DFT results

Task: estimate the r²SCAN+rVV10 result for a gain peak (mostly the symmetric C-H stretch of CH3 bonded to O; the lower in wavenumber of 2 such) in the infrared difference spectrum (after less before, reacting groups only, field normal to the surface, 20 cm-1 line width) of the step O-H* + Hf(OMe)4 → O-Hf(OMe)3* + MeOH on hydroxylated monoclinic HfO2(-111), with 2.3 terminal OH and 2.3 bridging OH per nm² (1.3 nm² cell) (remark: such values missed their lab check in r2SCAN+rVV10; the product may have lower forms).
Answer: harmonic wavenumber 2971 cm-1

Q: What does r²SCAN+rVV10 give for a gain peak (mostly the antisymmetric C-H stretch of CH3 bonded to N; the lower in wavenumber of 2 such) in the infrared difference spectrum (after less before, reacting groups only, field normal to the surface, 20 cm-1 line width) of the step O-H* + HfCp(NMe2)3 → O-Hf(C5H5)(NMe2)2* + HNMe2 on hydroxylated α-cristobalite SiO₂(101) (single silanols, 4.9 OH/nm²) (computational cell 1.6 nm² in area) (remark: such values missed their lab check in r2SCAN+rVV10; the product may have lower forms)?
A: The harmonic wavenumber is 2992 cm-1.

Task: estimate the rev-vdW-DF2 result for the band of the antisymmetric Sn-H stretch of SnH3 bonded to Si (2 modes per cell) at the reacting site after the step SnH4(g) → SnH3* + H* (at an adatom and the nearest rest atom (bare Si and bare Si)) on clean Si(111)-2×2 with adatoms (computational cell 1.5 nm² in area) (remark: the product may have lower forms).
Answer: harmonic wavenumber (intensity-weighted mean) 1831 cm-1

Q: What does r²SCAN+rVV10 give for a loss peak (mostly the N-H stretch of weakly hydrogen-bonded NH2 bonded to Hf and Si) in the infrared difference spectrum (after less before, reacting groups only, field normal to the surface, 20 cm-1 line width) of the step N-HfCl3* + NH3 → N-HfCl2(NH2)* + HCl (earlier: HfCl4 binds at N-H and loses Cl as HCl) on β-Si3N4(0001) with 6.0 NH2 and 6.0 NH per nm² (1.5 nm² cell) (remark: such values missed their lab check in r2SCAN+rVV10; the product may have lower forms)?
A: The harmonic wavenumber is 3320 cm-1.